When a substitutional tungsten impurity at the niobium site ($\mathrm{W_{Nb}}$) (site 1 of 2) in NbSe$_{2}$ (P6$_{3}$/mmc, no. 194) (25% W-doped) is calculated with MS2, the density of states within about 0.4 eV of the Fermi energy is 0.560 states/eV per atom.
When BiSb$_{3}$Ge$_{2}$O$_{10}$ (P1, no. 1) is calculated with DFT-r2SCAN, the V/N is 14.6 Å3/atom.
When Mg$_{3}$Pd$_{3}$Ga$_{2}$ (Cmcm, no. 63) is calculated with MACE-MPA-0 (machine-learned potential), the V/N is 17.5 Å3/atom.
When RuPtNiAl$_{3}$ (110) (P4mm, no. 99) (thickness t = 4.3 Å) is calculated with DFT-PBEsol, the work function φ is 4.89 eV.
We ran DFT-PBEsol on N substituting for C (next to 4 Si) in TiSi4C5 (Imm2) (1 in 25) and found that its energy of substitution is -1.24 eV.
We ran DFT (LDA) on a substitutional platinum impurity at the iridium site ($\mathrm{Pt_{Ir}}$) in Mg$_{3}$Ir$_{3}$ZnGa$_{2}$ (P$\bar{6}$2m, no. 189) (substitution level 1/9) (remark: doubtful: it includes the strain energy of another functional's geometry) and found that its energy of substitution is -0.57 eV.
We ran DFT-r2SCAN on Co$_{2}$PdSi$_{2}$ (100) (P4/mbm, no. 127) (thickness t = 13.2 Å) and found that its average distance from each atom to its closest neighbor is 2.341 Å, its film thickness t from the outermost nuclear positions is 11.81 Å and its shortest interatomic contact is 2.268 Å.
We ran DFT-r2SCAN on a substitutional iridium impurity at the rhodium site ($\mathrm{Ir_{Rh}}$) in SrRhPF (P4/nmm, no. 129) (substitution level 1/8) (remark: doubtful) and found that its energy of substitution is 0.31 eV.